Simulation summary

- ThCCl (space group C2/m): r2SCAN+rVV10 formation energy from the elements -1.49 eV atom⁻¹
- Ti4N5 (space group I4/m): GGA-PBE formation energy from the elements -1.48 eV atom⁻¹
- Nd2TeS2 (space group P-3m1): r²SCAN formation energy from the elements -2.19 eV atom⁻¹
- CsTaSe5 (space group C2221), spin-unpolarized: r2SCAN+rVV10 formation energy from the elements -0.70 eV atom⁻¹
- Ba3Co2Si2F4 (space group I4/mmm): r²SCAN formation energy from the elements -2.42 eV atom⁻¹
- TiHgB (space group P63/mmc): r²SCAN formation energy from the elements -0.59 eV atom⁻¹
- K3MgNi2F9 (space group P4/mmm): r2SCAN+U formation energy from the elements -2.98 eV atom⁻¹
- RhAl2 (space group Fm-3m): GGA-PBE formation energy from the elements -0.67 eV atom⁻¹
- YIr3Ga2 (space group P6/mmm): r²SCAN formation energy from the elements -0.71 eV atom⁻¹
- BiBr3 (space group C2/m): r2SCAN+D4 formation energy from the elements -0.83 eV atom⁻¹; vs lab value: BiBr3 (P21/c): formation enthalpy -276.1 kJ/mol (298 K)
- SrGaGeH (space group P3m1): r²SCAN formation energy from the elements -0.59 eV atom⁻¹
- Ra2NdFeO5 (space group Ima2): r2SCAN+U formation energy from the elements -2.75 eV atom⁻¹
- Ac2O3 (space group P-3m1): r2SCAN+rVV10 formation energy from the elements -3.66 eV atom⁻¹
- Ta4B3C2 (space group Cmcm): GGA-PBE formation energy from the elements -0.69 eV atom⁻¹
- CsSeO3 (space group P21/m): r²SCAN formation energy from the elements -1.29 eV atom⁻¹
- Zr5GaSb3 (space group Cmcm): r²SCAN formation energy from the elements -0.75 eV atom⁻¹
- Cs2Ni(PO4)(OH) (space group Cc): r2SCAN+U formation energy from the elements -1.99 eV atom⁻¹
- CeNi2Al5 (space group Immm): r²SCAN formation energy from the elements -0.62 eV atom⁻¹
- (SCl2)(POCl3) (space group P-1): r2SCAN+D4 formation energy from the elements -0.86 eV atom⁻¹
- TiVN2 (space group I41/amd): r²SCAN formation energy from the elements -1.62 eV atom⁻¹
- Heusler compound Ru2CrSi: DFT-LDA formation energy from the elements -0.38 eV atom⁻¹
- NaLa2Sb4 (space group P-4m2): GGA-PBE formation energy from the elements -0.73 eV atom⁻¹
- ZrTcS2Br2 (space group Imm2): r²SCAN formation energy from the elements -1.24 eV atom⁻¹
- Mn3FeO7(OH) (space group Pm): r²SCAN formation energy from the elements -1.81 eV atom⁻¹
- AgIO3 (space group R3c): r2SCAN+rVV10 formation energy from the elements -0.32 eV atom⁻¹; vs lab value: AgIO3 (Pca21): formation enthalpy -42.02 kcal/mol, or -0.3644 eV/atom (298 K)
- Sc3Ti2GeSi4 (space group Cmcm): GGA-PBE formation energy from the elements -0.78 eV atom⁻¹
- Li2SrCaF6 (space group Cm): HSE formation energy from the elements -3.60 eV atom⁻¹
- Co3H (space group P6322): r²SCAN formation energy from the elements 0.06 eV atom⁻¹
- EuSnF7 (space group P21): r²SCAN formation energy from the elements -3.29 eV atom⁻¹
- LiBr·H2O (space group Pmma): GGA-PBE formation energy from the elements -1.26 eV atom⁻¹; vs lab value: LiBr(H2O) (phase not stated): formation enthalpy -662.3 kJ/mol (298.15 K)
- V2B2As (space group P-6m2): GGA-PBE formation energy from the elements -0.67 eV atom⁻¹
- NiV2N2 (space group I4/mmm), spin-unpolarized: r²SCAN formation energy from the elements -0.89 eV atom⁻¹